Computed values

pyrochlore bismuth platinate by DFT-PBEsol => calculated minimum direct band gap 0.87 eV
InSn2Br5 (space group I4/mcm, no. 140) by DD-RSH-CAM with spin-orbit coupling => calculated lowest direct band-to-band transition energy minus band gap in DD-RSH-CAM 0.10 eV